DFT results

| compound | space group | system | functional | length of lattice vector a [Å] | c-axis lattice parameter [Å] | average bond length at the dopant site (8 nearest neighbors) [Å] | ΔV/V (per-atom volumes) [%] |
|---|---|---|---|---|---|---|---|
| intermetallic Ti3MoRuCo | P4mm, No. 99 | tantalum substitutional on titanium (next to 4 Mo and 4 Ru), under +0.5% of biaxial strain in the (001) plane, 16.7% Ta | PBE | 3.093 | 9.246 | 2.724 | 0.553 |